With r2SCAN+rVV10, we obtain for Co substituting for Ni in Ti4NiCu (P4/mmm) (1 in 4) an electronic density of states near the Fermi level (within about 0.4 eV) of 0.707 states/eV per atom.
With DFT (PBEsol), we obtain for tetragonal copper silicide (Cu$_4$Si) (I4/m) an electronic density of states near the Fermi level (within about 0.4 eV) of 0.259 states/eV per atom.
Calculations on a neutral Mo-on-Se antisite (site 3 of 6) in TaWMoSe6 (Cm) (27-atom cell) with HSE06 hybrid DFT yield an electronic density of states near the Fermi level (within about 0.4 eV) of 0.236 states/eV per atom.
With HSE06 hybrid DFT, we obtain for a neutral Ge vacancy (site 1 of 3) in Ti3Nb3Ge4 (Amm2) (40-atom cell) an electronic density of states near the Fermi level (within about 0.4 eV) of 0.360 states/eV per atom.
Calculations on Ca2CoPt3Si4 (P-4m2) with SOGGA yield an electronic density of states near the Fermi level (within about 0.4 eV) of 0.478 states/eV per atom, a spin polarization near E$_F$ of 2.72 % and a maximum spin magnetic moment on a single atom of 0.585 μB.
With r2SCAN meta-GGA, we obtain for Bi substituting for Se in Cu3AsSe4 (I-42m) (1 in 16) an electronic density of states near the Fermi level (within about 0.4 eV) of 0.368 states/eV per atom.
With DFT (PBEsol), we obtain for tetragonal U$_2$Ru$_2$Sn intermetallic (P4/mbm) an electronic density of states near the Fermi level (within about 0.4 eV) of 1.981 states/eV per atom.
With AM05, we obtain for an In atom occupying a Tl lattice site in orthorhombic Li$_2$Tl intermetallic (Cmcm) (1 in 12) an electronic density of states near the Fermi level (within about 0.4 eV) of 0.295 states/eV per atom.
Calculations on a Zr atom occupying a Hf lattice site in monoclinic hafnium titanium molybdenum silicide (HfTiMoSi$_6$) (P2) (1 in 4) with DFT (PBEsol) yield an electronic density of states near the Fermi level (within about 0.4 eV) of 0.293 states/eV per atom.
Calculations on Bi substituting for Si in Ni3Si (Pm-3m) (1 in 8) with r2SCAN meta-GGA yield an electronic density of states near the Fermi level (within about 0.4 eV) of 0.579 states/eV per atom.
Calculations on neutral antisite Nb on the Pt sublattice (next to 2 Nb and 10 Pt) in monoclinic NbPt$_7$ intermetallic (C2/m) (32-atom cell) with BEEF-vdW yield an electronic density of states near the Fermi level (within about 0.4 eV) of 0.756 states/eV per atom.
With HSE06 hybrid DFT, we obtain for shandite-type Co$_3$Sn$_2$Se$_2$ an electronic density of states near the Fermi level (within about 0.4 eV) of 0.227 states/eV per atom, a spin polarization near E$_F$ of 26.83 % and a maximum spin magnetic moment on a single atom of 1.815 μB.